PBEsol gives the SnPb3S2Se2 (1 1 0) surface (P4/mmm, tetragonal) (11.9 Å film) a calculated minimum direct energy gap of 0.866 eV.

PBEsol gives the Pd4PtTa2 (1 0 0) surface (C2/m, monoclinic) (4.4 Å film) a surface energy of 2.36 J/m^2.

HSE06 predicts that ZrAl2PbO6 (P-3m1, trigonal) has a calculated energy gap of 1.93 eV.

LDA predicts that CrS2 (Pa-3, cubic) has a D(E) averaged from about 0.4 eV below to about 0.4 eV above E_F of 0.372 states/eV per atom, a spin polarization near the Fermi level of -64.50 % and a maximum atom-resolved spin moment of 2.335 μ_B.

HSE06 gives the (100) surface of PbTi2O5 (Pmmn) (7.4 Å film) a calculated minimum direct energy gap of 4.390 eV.

PET-MAD-S 1.6 (machine-learned potential) predicts that a neutral vacant Te site (VTe) (site 2 of 3) in Ge5Te6 (C2/m, monoclinic) (33-atom cell, Ge-rich) (remark: doubtful: it includes the strain energy of another functional's geometry) has a defect formation enthalpy ΔH_f of 0.28 eV.

CAM-B3LYP gives a Pb dopant on an In site (PbIn) in GaIn3Mg2O8 (R-3m, rhombohedral) (1 in 12) a calculated electronic gap between occupied and empty levels of 3.451 eV, a total magnetic moment per cell of 1 μ_B and a maximum atom-resolved spin moment of 0.223 μ_B.

r2SCAN gives the Ag2SO3 (0 0 1) surface (P2_1/c, monoclinic) (9.4 Å film) a surface energy of 0.37 J/m^2.

LDA gives Ga2CdZnCu2S6 (P1, triclinic) a direction-averaged hole mass m_h (harmonic mean) of 0.274 m₀.

optB88-vdW predicts that the CaO2 (0 0 1) surface (Immm, orthorhombic) (9.1 Å film) has an ionisation energy of 4.21 eV.

PBEsol predicts that the SnRa2 (1 1 0) surface (Fm-3m, cubic) (9.0 Å film) (remark: doubtful) has a D(E) averaged from about 0.2 eV below to about 0.2 eV above E_F of 0.565 states/eV per atom.

r2SCAN predicts that Mo2Na8N4S3O (P1, triclinic) has a volume per atom of 18.9 Å3/atom.

r2SCAN gives the PbNiTh (1 1 0) surface (F-43m, cubic) (13.9 Å film) a mean NN distance of 2.740 Å, a slab thickness between the outermost nuclei of 12.08 Å and a shortest nearest-neighbor distance of 2.563 Å.

PBEsol+SOC gives the Cu2CeLiP2 (11-20) surface (P-3m1, trigonal) (5.9 Å film) a D(E) averaged from about 0.2 eV below to about 0.2 eV above E_F of 1.494 states/eV per atom, a maximum atom-resolved spin moment of 0.726 μ_B and a magnitude of the largest atomic orbital magnetic moment of 0.636 μ_B.

HSE06 gives the (100) surface of CsCu2Cl2I (P21/m) (7.1 Å film) a calculated energy gap of 3.49 eV.

r2SCAN predicts that LaLiO2 (P4/nmm, tetragonal) has a calculated energy gap of 1.72 eV.